Simulation summary

r2SCAN run on MgNi4Sn6 (space group I-42m) finished: n(Ni 3d) per atom summed over filled states = 9.0, occupied Ni 3d band center relative to the Fermi level = -2.48 eV, n(Sn 5s) per atom summed over filled states = 1.5, occupied Sn 5s band center relative to the Fermi level = -7.92 eV, n(Sn 5p) per atom summed over filled states = 2.8, occupied Sn 5p band center relative to the Fermi level = -3.93 eV
r2SCAN run on ordered Ba0.5Ca0.5O (space group Pnma) finished: n(Ba 5p) per atom summed over filled states = 5.9, VBM-referenced center of mass of the occupied Ba 5p partial DOS = -11.00 eV, n(O 2p) per atom summed over filled states = 5.4, VBM-referenced center of mass of the occupied O 2p partial DOS = -1.11 eV
r2SCAN+rVV10 run on Pb2HgO2Br2 (space group C2/m) finished: n(O 2p) per atom summed over filled states = 5.0, VBM-referenced center of mass of the occupied O 2p partial DOS = -3.00 eV, n(Br 4p) per atom summed over filled states = 5.5, VBM-referenced center of mass of the occupied Br 4p partial DOS = -1.87 eV
r2SCAN run on La2Pt4In3Si (space group P-4m2) finished: n(In 5s) per atom summed over filled states = 1.2, occupied In 5s band center relative to the Fermi level = -6.14 eV, n(In 5p) per atom summed over filled states = 2.1, occupied In 5p band center relative to the Fermi level = -3.09 eV, n(Si 3p) per atom summed over filled states = 2.8, occupied Si 3p band center relative to the Fermi level = -3.27 eV
r2SCAN run on Hf3CoPd2Al3 (space group P-62m) finished: n(Hf 5d) per atom summed over filled states = 3.0, occupied Hf 5d band center relative to the Fermi level = -2.49 eV, n(Co 3d) per atom summed over filled states = 8.0, occupied Co 3d band center relative to the Fermi level = -1.55 eV, n(Pd 4d) per atom summed over filled states = 9.1, occupied Pd 4d band center relative to the Fermi level = -4.21 eV
r2SCAN run on La8Mg2In (space group C2/m) finished: n(In 5p) per atom summed over filled states = 2.2, occupied In 5p band center relative to the Fermi level = -1.31 eV
r2SCAN+rVV10 run on C16H17NO4 (space group P21) finished: n(C 2p) per atom summed over filled states = 2.8, VBM-referenced center of mass of the occupied C 2p partial DOS = -4.56 eV, n(H 1s) per atom summed over filled states = 0.7, VBM-referenced center of mass of the occupied H 1s partial DOS = -5.22 eV, n(O 2p) per atom summed over filled states = 4.6, VBM-referenced center of mass of the occupied O 2p partial DOS = -3.47 eV
r2SCAN run on SrPt2Zn9 (space group I41/amd) finished: n(Pt 5d) per atom summed over filled states = 9.4, occupied Pt 5d band center relative to the Fermi level = -3.55 eV, n(Zn 3d) per atom summed over filled states = 10, occupied Zn 3d band center relative to the Fermi level = -7.54 eV
r2SCAN+rVV10 run on Sr8Bi2Sb3 (space group Cmmm) finished: n(Bi 6s) per atom summed over filled states = 1.8, occupied Bi 6s band center relative to the Fermi level = -10.97 eV, n(Bi 6p) per atom summed over filled states = 4.9, occupied Bi 6p band center relative to the Fermi level = -2.44 eV, n(Sb 5s) per atom summed over filled states = 1.8, occupied Sb 5s band center relative to the Fermi level = -9.24 eV
r2SCAN+rVV10 run on Rb3K2InBr6 (space group C2/m) finished: n(In 5p) per atom summed over filled states = 0.8, n(Br 4p) per atom summed over filled states = 5.7, VBM-referenced center of mass of the occupied Br 4p partial DOS = -1.84 eV
r2SCAN+rVV10 run on C26H30N2NiO4P2S4 (space group P-1) finished: n(C 2p) per atom summed over filled states = 2.8, VBM-referenced center of mass of the occupied C 2p partial DOS = -5.84 eV, n(P 3p) per atom summed over filled states = 1.7, VBM-referenced center of mass of the occupied P 3p partial DOS = -5.73 eV, n(O 2p) per atom summed over filled states = 4.3, VBM-referenced center of mass of the occupied O 2p partial DOS = -5.32 eV
r2SCAN run on Zr2MnAg (space group P4/mmm) finished: n(Zr 4d) per atom summed over filled states = 3.2, occupied Zr 4d band center relative to the Fermi level = -1.72 eV, n(Mn 3d) per atom summed over filled states = 5.6, occupied Mn 3d band center relative to the Fermi level = -2.76 eV, n(Ag 4d) per atom summed over filled states = 9.7, occupied Ag 4d band center relative to the Fermi level = -5.26 eV
r2SCAN+U run on hexagonal YMnO3 (space group P63cm) finished: n(Y 4d) per atom summed over filled states = 1.2, VBM-referenced center of mass of the occupied Y 4d partial DOS = -3.21 eV, n(Mn 3d) per atom summed over filled states = 4.9, VBM-referenced center of mass of the occupied Mn 3d partial DOS = -3.15 eV, n(O 2p) per atom summed over filled states = 5.0, VBM-referenced center of mass of the occupied O 2p partial DOS = -2.67 eV
r2SCAN run on Ba2Pt3Ga5 (space group Ibam) finished: n(Ba 5p) per atom summed over filled states = 5.9, occupied Ba 5p band center relative to the Fermi level = -13.19 eV, n(Pt 5d) per atom summed over filled states = 9.1, occupied Pt 5d band center relative to the Fermi level = -3.30 eV, n(Ga 4s) per atom summed over filled states = 1.3, occupied Ga 4s band center relative to the Fermi level = -6.24 eV
r2SCAN run on Pd2InSi (space group P21/c) finished: n(Pd 4d) per atom summed over filled states = 9.3, occupied Pd 4d band center relative to the Fermi level = -3.80 eV, n(In 5s) per atom summed over filled states = 1.2, occupied In 5s band center relative to the Fermi level = -5.63 eV, n(In 5p) per atom summed over filled states = 1.9, occupied In 5p band center relative to the Fermi level = -3.40 eV
r2SCAN run on Ba2Pd6ZnP (space group R-3m) finished: n(Ba 5p) per atom summed over filled states = 6.0, occupied Ba 5p band center relative to the Fermi level = -13.51 eV, n(Pd 4d) per atom summed over filled states = 9.5, occupied Pd 4d band center relative to the Fermi level = -2.60 eV, n(Zn 3d) per atom summed over filled states = 10, occupied Zn 3d band center relative to the Fermi level = -6.84 eV
r2SCAN+rVV10 run on C11H15N3O6 (space group P-1) finished: n(C 2p) per atom summed over filled states = 2.7, VBM-referenced center of mass of the occupied C 2p partial DOS = -5.16 eV, n(H 1s) per atom summed over filled states = 0.5, VBM-referenced center of mass of the occupied H 1s partial DOS = -6.47 eV, n(O 2p) per atom summed over filled states = 4.7, VBM-referenced center of mass of the occupied O 2p partial DOS = -4.01 eV
r2SCAN+rVV10 run on Na4PbGe2Te6 (space group C2) finished: n(Pb 6s) per atom summed over filled states = 2.0, VBM-referenced center of mass of the occupied Pb 6s partial DOS = -7.20 eV, n(Pb 6p) per atom summed over filled states = 1.8, n(Ge 4s) per atom summed over filled states = 1.4, VBM-referenced center of mass of the occupied Ge 4s partial DOS = -9.14 eV, n(Ge 4p) per atom summed over filled states = 2.5
r2SCAN+rVV10 run on C13H13N3O4 (space group P21) finished: n(C 2p) per atom summed over filled states = 2.7, VBM-referenced center of mass of the occupied C 2p partial DOS = -5.42 eV, n(H 1s) per atom summed over filled states = 0.6, VBM-referenced center of mass of the occupied H 1s partial DOS = -6.92 eV, n(O 2p) per atom summed over filled states = 4.5, VBM-referenced center of mass of the occupied O 2p partial DOS = -4.04 eV
r2SCAN run on PaGe3 (space group Pm-3m) finished: n(Pa 6d) per atom summed over filled states = 3.2, occupied Pa 6d band center relative to the Fermi level = -4.27 eV, n(Pa 5f) per atom summed over filled states = 1.9, occupied Pa 5f band center relative to the Fermi level = -1.04 eV, n(Ge 4s) per atom summed over filled states = 1.3, occupied Ge 4s band center relative to the Fermi level = -8.19 eV
r2SCAN+rVV10 run on Rb2CuAuBr2Cl4 (space group I4/mmm) finished: n(Br 4p) per atom summed over filled states = 5.6, VBM-referenced center of mass of the occupied Br 4p partial DOS = -2.38 eV, n(Cl 3p) per atom summed over filled states = 5.5, VBM-referenced center of mass of the occupied Cl 3p partial DOS = -3.19 eV
r2SCAN run on Sc6As3P2Se (space group C2/m) finished: n(P 3p) per atom summed over filled states = 4.1, occupied P 3p band center relative to the Fermi level = -3.14 eV, n(Se 4p) per atom summed over filled states = 4.8, occupied Se 4p band center relative to the Fermi level = -4.68 eV
r2SCAN run on ordered Ba0.25Sr2.75AlO4F (space group P422) finished: n(F 2p) per atom summed over filled states = 5.8, VBM-referenced center of mass of the occupied F 2p partial DOS = -4.64 eV
r2SCAN+rVV10 run on C17H14AgClN2O5 (space group P21/m) finished: n(N 2p) per atom summed over filled states = 3.6, VBM-referenced center of mass of the occupied N 2p partial DOS = -5.23 eV, n(H 1s) per atom summed over filled states = 0.7, VBM-referenced center of mass of the occupied H 1s partial DOS = -5.81 eV, n(Cl 3p) per atom summed over filled states = 1.4, VBM-referenced center of mass of the occupied Cl 3p partial DOS = -8.40 eV